First-principles data

compound; space group; functional; remark; magnetic moment [μB/atom]
Ni10BaP6; Cmce, no. 64; r²SCAN; -; 0.00
Pt2AgSe3; P-3m1, no. 164; r2SCAN+rVV10; -; 0.00
Ag2Ba4O7; P21/c, no. 14; r2SCAN+U; -; 0.00
Ce4Ge5Si2; P2/m, no. 10; r²SCAN; the magnetic order is undecided; 0.00
HfRhGe; Pnma; r²SCAN; -; 0.00
cubic double perovskite barium zinc tungstate; -; r²SCAN; -; 0.00
trigonal trimagnesium dibismuthide; -; optB86b-vdW; -; 0.00
chalcopyrite copper indium selenide; -; r²SCAN; -; 0.00
MgCdSeS; P3m1; r²SCAN; -; 0.00
Nb8LiO10; I41/amd, no. 141; r2SCANh; -; 0.00
OsNbB; Pbam, no. 55; r²SCAN; -; 0.00
Sc3CoC4; Immm; r2SCAN+rVV10; -; 0.00
BeCd3Te4; P-43m, no. 215; HSE; -; 0.00
Sc5Ge3; P63/mcm, no. 193; r²SCAN; -; 0.00
Sc2SrSe4; Fd-3m, no. 227; r²SCAN; -; 0.00
Al2CuSe3I; Cm, no. 8; HSE; -; 0.00